Calculated properties

[HISS] N on O's site near the interface of amorphous HfO2 on amorphous InGaZn4O7, 4.0 Å into the amorphous InGaZn4O7 from interface 2, at a site bonded to 1 Ga + 2 Zn (remark: one site in one model; shallow levels aren't counted; includes a wider rearrangement of the stack; a more oxidized form may be more stable): stable charge state at the a-InGaZn₄O₇ VBM = 5 e, most stable charge state when E_F lies at the CBM of a-InGaZn₄O₇ = -1 e